DFT results

Within HSE06, SnCs2Cl2I2 (I4/mmm) is found to have a volume per atom of 44 Å³ per atom. Ag4Cu5 (I4/mmm) was studied in GGA-PBEsol, where its volume per atom equals 14 Å³ per atom.